First-principles data

formula; case; theory; remark; result
α-cristobalite SiO2(101) with 4.9 Q³ silanols/nm²; "C atom (in C7H19HfN2O; bonded to 3 H and N; 3.1 Å above the adsorbate-free surface's top heavy atom) of the adsorbed product of the step O-Hf(NEtMe)3* + MeOH → O-Hf(NEtMe)2(OMe)* + HNEtMe (earlier: Hf(NEtMe)4 binds at O-H and loses NEtMe as HNEtMe), coverage 0.61 per nm²"; PBEsol ΔSCF on r2SCAN+rVV10 geometries; "its lab check passed, but had no case like this; the product may have lower forms"; BE(C 1s) relative to E_vac of the surface prior to adsorption (single-line experimental calibration) 291.06 eV
amorphous HfO2 with 6.7 OH per nm²; "C atom (in C3H7Cl2Si; bonded to 3 H and C) of reacted Si(nPr)Cl3 (split into C3H7Cl2Si (on O) and Cl (on Hf)), coverage 0.84 per nm²"; PBEsol ΔSCF on r2SCAN+rVV10 geometries; "its lab check passed, but had no case like this; one small patch, and a learned potential made the glass; other products may be lower"; BE(C 1s) relative to E_vac of the surface prior to adsorption (single-line experimental calibration) 289.47 eV
gaseous bis(tert-butylimido)bis(dimethylamido)tungsten (W(NtBu)2(NMe2)2); "C atom (bonded to 3 H and C; one of 6 alike), isolated molecule"; HSE06 ΔSCF on r2SCAN+rVV10 geometries; its lab check passed, but lacked some of these elements; "C 1s binding energy (referenced to the vacuum level, calibrated to one measured line) 289.88 eV; C 1s chemical shift referenced to the carbon atom bonded to 4 H in the free CH4 molecule -0.96 eV"
bare Ir(111); C atom (bonded to 3 H and Al) of intact adsorbed AlMe2(OiPr), coverage 0.98 per nm²; PBEsol ΔSCF on r2SCAN+rVV10 geometries; "its lab check passed, but had no case like this; partly dissociated, with a bond stretched by over 18%"; C 1s XPS peak position on a Fermi-referenced binding-energy scale calibrated with one measured line 283.18 eV
Ru(0001) (clean surface); "C atom (bonded to H and 2 C, and to Ru of the surface; one of 4 alike) of intact adsorbed MgCp2, coverage 0.99 per nm²"; r2SCAN ΔSCF on r2SCAN+rVV10 geometries; "its lab check passed, but had no case like this; partly dissociated, with a bond stretched by over 18%"; C 1s XPS peak position on a Fermi-referenced binding-energy scale calibrated with one measured line 284.03 eV
bare Cu(111); C atom (bonded to 3 H and S) of intact adsorbed MeSH, coverage 1.14 per nm²; r2SCAN ΔSCF on r2SCAN+rVV10 geometries; its lab check passed, but had no case like this; C 1s XPS peak position on a Fermi-referenced binding-energy scale calibrated with one measured line 285.37 eV
gaseous N,N'-dimethyl-2,4-pentanediimine (enamine) (Hnacnac); C atom (bonded to H and 2 C), isolated molecule; r2SCAN ΔSCF on r2SCAN+rVV10 geometries; -; "C 1s binding energy (referenced to the vacuum level, calibrated to one measured line) 288.93 eV; C 1s chemical shift referenced to the carbon atom bonded to 4 H in the free CH4 molecule -1.91 eV; ΔBE_initial(C 1s) vs. C bonded to 4 H in CH4(g) -0.35 eV; electronic relaxation part of the carbon 1s XPS shift, referenced to C attached to 4 H in CH4 vapour -1.56 eV"
clean α-Al2O3(0001) slab; "C atom (in C6H18N3Zr; bonded to 3 H and N; C-N 1.47 Å; one of 5 alike) of reacted ZrCp(NMe2)3 (split into C6H18N3Zr (on Al and O) and C5H5 (on Al)), coverage 0.73 per nm²"; HSE06 ΔSCF on r2SCAN+rVV10 geometries; "its lab check passed, but had no case like this; other products may be lower"; BE(C 1s) relative to E_vac of the surface prior to adsorption (single-line experimental calibration) 290.92 eV
Co(0001) (clean surface); "C atom (in C4H10Al; bonded to 2 H, C and Al; C-C 1.53 Å, C-Al 2.03 Å) of reacted AlEt3 (split into C4H10Al (on Co) and C2H5 (on Co)), coverage 1.19 per nm²"; r2SCAN ΔSCF on r2SCAN+rVV10 geometries; "its lab check passed, but had no case like this; other products may be lower"; C 1s XPS peak position on a Fermi-referenced binding-energy scale calibrated with one measured line 283.23 eV
pristine TiN(100); "C atom (in C5H9O2; bonded to 2 O and C) of reacted tBuCOOH (split into C5H9O2 (on Ti) and H (on Ti)), coverage 0.86 per nm²"; r2SCAN ΔSCF on r2SCAN+rVV10 geometries; "its lab check passed, but had no case like this; other products may be lower"; C 1s XPS peak position on a Fermi-referenced binding-energy scale calibrated with one measured line 287.47 eV
gaseous N,N'-dimethylacetamidine (HMe-amd); C atom (bonded to 2 N and C), isolated molecule; HSE06 ΔSCF on r2SCAN+rVV10 geometries; -; "C 1s binding energy (referenced to the vacuum level, calibrated to one measured line) 292.22 eV; C 1s chemical shift referenced to the carbon atom bonded to 4 H in the free CH4 molecule 1.38 eV"
bixbyite-phase In2O3(111) after hydroxylation, with 3.4 OH/nm² in bridging positions; "C atom (in C6H6N; bonded to H and 2 C; one of 5 alike) of the adsorbed product of the step OH* + aniline → NHPh* + H2O, coverage 0.56 per nm²"; PBEsol ΔSCF on r2SCAN+rVV10 geometries; the product may have lower forms; BE(C 1s) relative to E_vac of the surface prior to adsorption (single-line experimental calibration) 288.59 eV
W(110) (clean surface); "C atom (in C2H5; bonded to 3 H and C, and to W of the surface) of reacted GaEt3 (split into C4H10Ga (on W) and C2H5 (on W)), coverage 0.88 per nm²"; RPBE ΔSCF on r2SCAN+rVV10 geometries; "its lab check passed, but had no case like this; other products may be lower"; C 1s XPS peak position on a Fermi-referenced binding-energy scale calibrated with one measured line 285.29 eV
clean amorphous InGaZnO4; "C atom (bonded to 3 H and C; 2.1 Å above the adsorbate-free surface's top heavy atom) of intact adsorbed InEt3, coverage 0.86 per nm²"; PBEsol ΔSCF on r2SCAN+rVV10 geometries; "its lab check passed, but had no case like this; one small patch, and a learned potential made the glass; at best metastable, as a reacted form is lower"; BE(C 1s) relative to E_vac of the surface prior to adsorption (single-line experimental calibration) 290.02 eV
(111)-oriented CoSi2 with a bare surface ending in the atomic planes Si, Co, Si; "C atom (in C2H5Al; bonded to 2 H, C and Al) of reacted AlEt3 (split into C2H5Al (on Co and Si) and 2 × C2H5 (on Si)), coverage 0.91 per nm²"; RPBE ΔSCF on r2SCAN+rVV10 geometries; "its lab check passed, but had no case like this; other products may be lower"; C 1s XPS peak position on a Fermi-referenced binding-energy scale calibrated with one measured line 283.28 eV
β-Si3N4(0001) slab terminated by 6.0 NH2 and 6.0 NH per square nanometer of surface; "C atom (in C6H19HfN4; bonded to 2 H, N and C; one of 2 alike) of the adsorbed product of the step N-Hf(NEtMe)3* + N2H4 → N-Hf(NEtMe)2(NHNH2)* + HNEtMe (earlier: Hf(NEtMe)4 binds at N-H and loses NEtMe as HNEtMe), coverage 0.67 per nm²"; PBEsol ΔSCF on r2SCAN+rVV10 geometries; "its lab check passed, but had no case like this; the product may have lower forms"; BE(C 1s) relative to E_vac of the surface prior to adsorption (single-line experimental calibration) 289.39 eV
Mo(110) (clean surface); "C atom (in CH3; bonded to 3 H, and to 3 Mo of the surface) of the adsorbed product of the step SiMe3* → SiMe2* + Me* (earlier: SiMe3(NMe2) dissociates at its bond to NMe2), coverage 0.89 per nm²"; RPBE ΔSCF on r2SCAN+rVV10 geometries; "its lab check passed, but had no case like this; the product may have lower forms"; C 1s XPS peak position on a Fermi-referenced binding-energy scale calibrated with one measured line 284.32 eV
gaseous tris(diethylamido)gallium (Ga(NEt2)3); "C atom (bonded to 2 H, N and C; one of 6 alike), isolated molecule"; PBEsol ΔSCF on r2SCAN+rVV10 geometries; its lab check passed, but lacked some of these elements; "C 1s binding energy (referenced to the vacuum level, calibrated to one measured line) 290.90 eV; C 1s chemical shift referenced to the carbon atom bonded to 4 H in the free CH4 molecule 0.06 eV"
hydroxylated wurtzite ZnO(0001), with 5.6 bridging OH per nm²; "C atom (in C3H9Si; bonded to 3 H and Si; one of 3 alike) of the adsorbed product of the step O-H* + SiMe3(NMe2) → O-SiMe3* + HNMe2, coverage 0.92 per nm²"; PBEsol ΔSCF on r2SCAN+rVV10 geometries; "its lab check passed, but had no case like this; the slab has an unscreened polarization field; the slab's own field lowers the top's lines by roughly 0.2 eV against the substrate's; the product may have lower forms"; BE(C 1s) relative to E_vac of the surface prior to adsorption (single-line experimental calibration) 287.78 eV
gaseous (allyl)(cyclopentadienyl)palladium (PdCp(allyl)); "C atom (bonded to 2 H, C and Pd; one of 2 alike), isolated molecule"; r2SCAN ΔSCF on r2SCAN+rVV10 geometries; its lab check passed, but lacked some of these elements; "C 1s binding energy (referenced to the vacuum level, calibrated to one measured line) 289.94 eV; C 1s chemical shift referenced to the carbon atom bonded to 4 H in the free CH4 molecule -0.90 eV; ΔBE_initial(C 1s) vs. C bonded to 4 H in CH4(g) 0.96 eV; electronic relaxation part of the carbon 1s XPS shift, referenced to C attached to 4 H in CH4 vapour -1.86 eV"
gaseous tris(dimethylamino)phosphine (P(NMe2)3); "C atom (bonded to 3 H and N; one of 6 alike), isolated molecule"; HSE06 ΔSCF on r2SCAN+rVV10 geometries; -; "C 1s binding energy (referenced to the vacuum level, calibrated to one measured line) 291.03 eV; C 1s chemical shift referenced to the carbon atom bonded to 4 H in the free CH4 molecule 0.19 eV"
Si(100)-(2×1) with every dimer capped by one NH2 and one H, the NH2 groups aligned on one side of the row; "C atom (in C3H9Si; bonded to 3 H and Si; one of 3 alike) of the adsorbed product of the step N-H* + SiMe3(NMe2) → N-SiMe3* + HNMe2, coverage 0.85 per nm²"; r2SCAN ΔSCF on r2SCAN+rVV10 geometries; "its lab check passed, but had no case like this; the product may have lower forms"; BE(C 1s) relative to E_vac of the surface prior to adsorption (single-line experimental calibration) 288.76 eV
clean (001) face of TiSi2 in the C54 structure; "C atom (bonded to H and 2 C; one of 2 alike) of intact adsorbed HfCp(NMe2)3, coverage 0.64 per nm²"; RPBE ΔSCF on r2SCAN+rVV10 geometries; "its lab check passed, but had no case like this; the thin slab distorts; the surface is metastable, as it has a lower form; partly dissociated, with a bond stretched by over 18%"; C 1s XPS peak position on a Fermi-referenced binding-energy scale calibrated with one measured line 284.24 eV
bare Pnma-NiSi(010) (shortest cell edge along b); "C atom (bonded to 3 H and Pt; C-Pt 2.05 Å; one of 2 alike) of intact adsorbed Pt(MeCp)Me3, coverage 0.89 per nm²"; RPBE ΔSCF on r2SCAN+rVV10 geometries; "its lab check passed, but had no case like this; the thin slab distorts; the surface is metastable, as it has a lower form; partly dissociated, with a bond stretched by over 18%; at best metastable, as a reacted form is lower"; C 1s XPS peak position on a Fermi-referenced binding-energy scale calibrated with one measured line 283.96 eV
gaseous (ethyldimethylamine)trihydridoaluminium (AlH3(NEtMe2)); C atom (bonded to 2 H, N and C), isolated molecule; PBEsol ΔSCF on r2SCAN+rVV10 geometries; its lab check passed, but lacked some of these elements; "C 1s binding energy (referenced to the vacuum level, calibrated to one measured line) 292.08 eV; C 1s chemical shift referenced to the carbon atom bonded to 4 H in the free CH4 molecule 1.24 eV"
gaseous bis(ethylcyclopentadienyl)magnesium (Mg(EtCp)2); "C atom (bonded to 2 H and 2 C; one of 2 alike), isolated molecule"; PBEsol ΔSCF on r2SCAN+rVV10 geometries; its lab check passed, but lacked some of these elements; "C 1s binding energy (referenced to the vacuum level, calibrated to one measured line) 290.57 eV; C 1s chemical shift referenced to the carbon atom bonded to 4 H in the free CH4 molecule -0.27 eV"
gaseous imidazole; C atom (bonded to H and 2 N), isolated molecule; r2SCAN ΔSCF on r2SCAN+rVV10 geometries; -; "C 1s binding energy (referenced to the vacuum level, calibrated to one measured line) 291.92 eV; C 1s chemical shift referenced to the carbon atom bonded to 4 H in the free CH4 molecule 1.08 eV; ΔBE_initial(C 1s) vs. C bonded to 4 H in CH4(g) 2.06 eV; electronic relaxation part of the carbon 1s XPS shift, referenced to C attached to 4 H in CH4 vapour -0.98 eV"
pristine RuAl(110); "C atom (bonded to 3 H and N; one of 6 alike) of intact adsorbed Sn(NMe2)4, coverage 1.00 per nm²"; PBEsol ΔSCF on r2SCAN+rVV10 geometries; "its lab check passed, but had no case like this; partly dissociated, with a bond stretched by over 18%; at best metastable, as a reacted form is lower"; C 1s XPS peak position on a Fermi-referenced binding-energy scale calibrated with one measured line 285.06 eV
gaseous 2,3-dimethyl-1,3-butadiene (dmbd); "C atom (bonded to 3 H and C; one of 2 alike), isolated molecule"; RPBE ΔSCF on r2SCAN+rVV10 geometries; -; "C 1s binding energy (referenced to the vacuum level, calibrated to one measured line) 290.56 eV; C 1s chemical shift referenced to the carbon atom bonded to 4 H in the free CH4 molecule -0.28 eV"